compound & system & method & remark & log10(r$_{net}$ / s⁻¹) per site at 150 °C, competing reactions neglected & log10(r$_{net}$ / s⁻¹) per site at 250 °C, competing reactions neglected & log10(r$_{net}$ / s⁻¹) per site at 350 °C, competing reactions neglected \\
\hline
amorphous HfO2 with 6.7 F per nm² & reaction F* + HfCl4 → Cl* + HfFCl3 at a full inhibitor layer of aniline (bound by aniline → aniline*; 3.3 per nm²), 1.19 nm² cell, gas at 10 Pa & transition-state theory on rev-vdW-DF2//r2SCAN+rVV10 & not checked against measurements; from a constrained structure, not a true saddle; one patch of a glass that a learned potential made; the slab has a lower form; the top may be a constrained point on the way into the layer; with estimated vibrations & -4.5 & -3.8 & -3.4 \\